First-principles data

ordered Ga0.2Al0.8N (space group No. 44), -0.5% strain applied along the [100] axis by r2SCAN meta-GGA -> average volume per atom 11 A^3/atom
Sr3CuAg2As3 (space group No. 155), at p = 4 GPa by r2SCAN meta-GGA (remark: without LO-TO splitting) -> highest phonon wavenumber at q = 0 (without LO–TO splitting) 240 cm⁻¹
YPd5Ge (space group No. 123) by PET-OMAD-S (machine-learned potential) -> K0 145 GPa
LaZnPO (space group No. 166), -1.5% strain applied along the [11-20] axis by r2SCAN meta-GGA -> lowest Γ-point phonon frequency excluding acoustic modes (imaginary reported as negative) 73.31 cm⁻¹
KNaZnS2 (space group No. 15) by HSE06 hybrid DFT -> lowest Γ-point phonon frequency excluding acoustic modes (imaginary reported as negative) 49.35 cm⁻¹
Ti2Au2Cu2InAl (space group No. 115) by PET-OMat-S (machine-learned potential) (remark: without LO-TO splitting) -> highest phonon wavenumber at q = 0 (without LO–TO splitting) 265 cm⁻¹
Mo2W2Se7S (space group Cm) by rVV10 -> average volume per atom 21 A^3/atom
TiGeSi2O8 (space group No. 71) by r2SCAN meta-GGA -> static dielectric constant 20
RbIF2 (space group No. 194) by DFT-LDA -> formation energy per atom -2.1 eV per atom
NbMo5 (space group Cmmm) by HSE06 hybrid DFT -> elastic-constant Debye temperature TD 479.9 K
CuAgSe4O10 (space group P-1) by HISS -> largest atomic spin magnetic moment 0.773 Bohr magnetons
ZnCrF6 (space group No. 148) by HISS -> average volume per atom 13 A^3/atom
Fe4Zn3GaAl4 (space group No. 44) by HSE06 hybrid DFT (remark: doubtful: it includes the strain energy of another functional's geometry) -> enthalpy of mixing ΔH_mix from the I4mm end members FeGaAl and FeZnAl 165.1 meV per atom
MoCo2B2 (space group No. 139), with the lattice vectors of NbCo2B2 by GAM -> D(E) averaged from about 0.2 eV below to about 0.2 eV above EF 0.735 states/eV per atom
Pb6S3SeTe2 (space group No. 12), strained +1.8% in shear between [010] and [100] by r2SCAN meta-GGA (remark: without LO-TO splitting) -> highest phonon wavenumber at q = 0 (without LO–TO splitting) 187 cm⁻¹
TiIrAl5 (space group No. 123) by r2SCAN meta-GGA -> 300 K lattice-scattering resistivity in the basal plane 18.10 micro-ohm cm, c-axis electron-phonon resistivity at 300 K 21.36 micro-ohm cm, electron-phonon coupling parameter 0.435, electron mean free path at 300 K 8.052 nm